Simulation summary

Task: estimate the r²SCAN result for an O atom (bonded to 3 In at 2.04 to 2.07 Å) in amorphous In-Ga oxide (In:Ga = 1:1) (defect-free, quenched sample 5) (remark: such values missed their lab check; a learned potential made the glass).
Answer: C_Q(¹⁷O) 4.49 MHz and EFG asymmetry parameter η 0.37

Q: What does ωB97M-V//ωB97X-D3(BJ) give for gaseous Co(HCOO)Cl?
A: The multiplicity of the electronic ground state is 4.

Task: estimate the GGA-PBEsol result for the band of the bend of OH bonded to Hf and Sn (mixed with the Sn-O stretch of OH bonded to Hf and Sn; the lower in wavenumber of 2 such; one mode per cell) at the reacting site after the step Sn-O-H* + HfCl4 → Sn-O-HfCl3* + HCl (earlier: SnCl4 binds at O-H and loses Cl as HCl, then H2O replaces the grafted group's Cl with OH, releasing HCl (three times)) on hydroxylated (101) face of α-cristobalite SiO₂ with 4.9 OH nm⁻² present as single silanols (1.6 nm² per periodic cell) (remark: such values missed their lab check in r2SCAN+rVV10; the product may have lower forms; less sure, as it couples to atoms that were held).
Answer: harmonic vibrational frequency 431 cm⁻¹

Q: What does r²SCAN+rVV10 give for the band of the rock of CH3 bonded to N (mixed with the antisymmetric N-C stretch of CH3 bonded to N; the 3rd highest in wavenumber of 3 such; 7 modes per cell) at the reacting site after the step Hf(NMe2)4 → Hf(NMe2)3* + NMe2* on pristine Al(111) slab (1.1 nm² per periodic cell) (remark: not checked against measurements; the product may have lower forms)?
A: The IIR per cell (E ⊥ surface) is 1.1 km/mol.

Q: What does r²SCAN ΔSCF give for a Zn atom (neighbours O at 1.94, 1.96 and 1.97 Å; H at 1.63 Å; nearest metal Zn at 2.73 Å; 1.63 Å from the defect) at interstitial H (charge -1; as H on metal; nearest metals Zn at 1.6 Å, Zn at 1.6 Å, Zn at 2.6 Å, Zn at 2.7 Å and Zn at 2.9 Å) in amorphous In-Zn oxide (In:Zn = 1:5) (remark: not checked against measurements; a learned potential made the glass; the structure isn't a minimum in HSE06; usually not the lowest form at this charge; includes a lasting rearrangement of the glass; without the cell's charged background, about 0.2 eV higher per unit of positive charge)?
A: The XPS chemical shift ΔEb of the Zn 2p level relative to its mean in the defect-free film is -0.03 eV.

Task: estimate the HISS result for vanadium replacing lanthanum in hexagonal La₂O₃ (N↑ − N↓ equivalent to 1 μB at q = +3 and 0 μB at q = +2) (remark: the host also self-traps holes; such values missed their lab check).
Answer: E_opt (vertical), hole photoionization to the valence band from charge +3 2.30 eV

Task: estimate the DD-r²SCAN result for a complex of copper replacing gallium and tin replacing gallium (Cu_Ga–Sn_Ga) in zinc-blende GaAs (F4̄3m) (most stable geometry for each charge state).
Answer: algebraically smallest eigenvalue of Pij, the elastic dipole tensor, in the -1 charge state with EF at the valence-band edge (positive if the crystal expands) 2.7 eV, median eigenvalue of Pij for q = -1 and EF = Ev (positive = lattice expansion) 2.8 eV and elastic dipole tensor, max. principal value (q = -1, EF at VBM, > 0 for expansion) 3.1 eV

Task: estimate the GGA-PBEsol result for the band of the rock of CH3 bonded to Al (mixed with the rock of CH3 bonded to Al and Ru; the lower in wavenumber of 2 such; one mode per cell) at the reacting site after the step AlMe3 → AlMe2* + Me* on (2×2)-O/Ru(0001), 0.25 ML in hcp hollow sites (1.0 nm² per periodic cell) (remark: such values missed their lab check in r2SCAN+rVV10; the product may have lower forms).
Answer: harmonic vibrational frequency 640 cm⁻¹

Task: estimate the r²SCAN result for interstitial hydrogen near the SiO₂-on-Si₀.₅Ge₀.₅(001) interface, Si₀.₅Ge₀.₅ strained to Si (depth 4.0 Å in Si₀.₅Ge₀.₅ (interface 2), 2-fold Si coordination for q = +1, 1-fold for q = -1) (remark: one site in one model; shallow levels aren't counted; its depth differs with its charge).
Answer: equilibrium trap charge state with the Fermi level at Ev of Si₀.₅Ge₀.₅ 1 e and equilibrium charge state with EF at the conduction band edge of Si₀.₅Ge₀.₅ -1 e

Q: What does r²SCAN give for an O atom (bonded to 3 Ga at 1.86 to 2.32 Å) in amorphous In-Ga-O with In:Ga = 1:5 (pristine, quenched model 5) (remark: such values missed their lab check; a learned potential made the glass; the sign means little, as η is near 1)?
A: The C_Q(¹⁷O) is 4.97 MHz and the EFG asymmetry parameter η is 0.94.

Q: What does r²SCAN+rVV10 give for the band of the symmetric Mo-C stretch of CH3 bonded to three Mo (one mode per cell) at the reacting site after the step NMe2* → NMe* + CH3* (earlier: NMe2 is adsorbed alone) on pristine Mo(110) slab (1.1 nm² per periodic cell) (remark: the product may have lower forms)?
A: The average length of the stretching bonds is 2.353 Å, the bond-parallel Cartesian force constant k∥ between the two bonded atoms is 3.5 eV/Å² and the contribution of the assigned motion to the band is 75 %.

Task: estimate the LAK on r²SCAN geometries result for SrTiO₃ in the cubic Pm-3m structure with 6.25% of the Ti atoms replaced by Nb (1.0×10²¹ cm⁻³) (periodically doped with neutral impurities, r2SCAN cell parameters from before doping, excluding SOC) (remark: not checked against measurements; forms that distort the whole host were lower).
Answer: valence-band shift ΔEv relative to the undoped crystal, aligned at the host cores -0.071 eV, valence-band-edge spectral weight after doping 99 %, Nb contribution to the valence band maximum 0.0 %, doping-induced conduction band edge shift (aligned at the host cores) 0.020 eV, unfolded spectral weight of the conduction band minimum 98 % and niobium character of the conduction band edge 6.6 %

Task: estimate the DFT-LDA result for polar Pca2₁ HfO₂ containing Be on 3.12% of cation sites together with compensating O-site vacancies on 1.56% of O sites (biaxially strained (-2%) (001) film, single Hf₃₁BeO₆₃ SQS, coherent polarization reversal by exchange of the polar and nonpolar spacer layers) (remark: not checked against measurements).
Answer: polarization switching barrier 51.6 meV per formula unit, energy difference between the reversed and initial states at fixed dopant positions -11.9 meV per formula unit and spontaneous polarization Ps (half the switched charge along c) 55.1 μC/cm2

Q: What does PBE0-D3(BJ)//ωB97X-D3(BJ) give for gaseous CoH(iPr-amd) (name: (N,N'-diisopropylacetamidinato)hydridocobalt) (remark: not checked against measurements)?
A: The adiabatic electron affinity EA_ad is 0.56 eV and the negative-ion vertical detachment energy is 0.90 eV.

Q: What does RPBE give for Ta at the coincidence interface of Rh(111) with bcc Ta(110) (0.75 nm² of interface per solute atom, supercell with 6:5 surface cells, rotation angle 19.5°, in-plane strains in Ta of -0.4% and -2.4%) (remark: not checked against measurements; an idealized interface, with no sites tried inside the Ta)?
A: The min E_seg vs. substitutional solute in bulk Rh (E_seg < 0: segregation favored) is 0.05 eV.

Q: What does r²SCAN+rVV10//rev-vdW-DF2 give for atomic H adsorbed on Al/Ni-terminated NiAl(110) precovered with 4.3 N(CH3)2 per nm² (0.94 nm² cell) (remark: the same calculation in rev-vdW-DF2 missed its lab check on clean surfaces)?
A: The formation energy referenced to gas-phase H₂ is -0.56 eV and the weakening of adsorption relative to the clean surface (positive if weaker) is -0.11 eV.